Crystal & Theory & Result \\
\hline
Sb for Si in plane 3 (site 2, with 1 Ge and 3 Si as neighbours) at a contact of amorphous Ti0.33(Si,Ge)0.67 on Si0.5Ge0.5, sample 4 & DFT (r2SCAN) & volume expansion caused by the dopant 8.69 Å^3; residual energy E$_{res}$ after removing the dopant 0.00055 eV; unrecovered volume change after removing the dopant (magnitude) 0.15 Å^3 \\
Ga for Si in plane 4 (site 1, with 4 Si as neighbours) at a contact of amorphous Ti0.50Si0.50 on Si, sample 6 & DFT (r2SCAN) & volume expansion caused by the dopant 1.47 Å^3; residual energy E$_{res}$ after removing the dopant 0.00013 eV; unrecovered volume change after removing the dopant (magnitude) 0.15 Å^3 \\
tin replacing silicon at site 1 (surrounded by 2 Ge and 2 Si) in atomic layer 2 of sample 9 of an amorphous Ti$_{0.50}$(Si,Ge)0.50 contact on Si$_{0.5}$Ge$_{0.5}$ & r²SCAN (our DFT code, on VASP's structure, spin orbit: False) & energy change on segregation from the bulk 0.0406 eV; Φ$_{Bn}$ shift 0.018 eV \\
In for Si in plane 3 (site 4, with 4 Si as neighbours) at a contact of amorphous Ti0.33Si0.67 on Si, sample 3 & a tunnelling model on r²SCAN (VASP, relaxed) & log₁₀(ρ$_c$ in Ω·cm²) -9.39 \\
Cu Σ5(210) GB + V_Cu (tight site, ×2 cell) & PET-MAD (a learned potential) & segregation energy per point defect -1.03 eV; GB energy 1.06 J m-2; grain-boundary free volume 0.282 angstrom \\
O$_{ads}$ on Zr(0001) (O$_2$ dose 1 L, dosing temperature 600 K) & the mean of r²SCAN and BEEF-vdW & E$_{ads}$ of the last O atoms -6.04 eV; average O adsorption energy -6.04 eV \\
substitutional P on Si site 1 of plane 4, with 4 Si nearest neighbors, in sample 10 of an amorphous Ti$_{0.50}$Si$_{0.50}$ contact to Si & PET-MAD (a learned potential, unrelaxed) & energy change on segregation from the bulk -0.121 eV \\
aluminum replacing silicon at site 3 (surrounded by 1 Ti and 4 Si) in atomic plane 2 of sample 1 of an amorphous Ti$_{0.62}$Si$_{0.38}$ contact on silicon & a tunnelling model on r²SCAN (VASP, relaxed, force limit: 0.01) & log₁₀(ρ$_c$ in Ω·cm²) -9.12 \\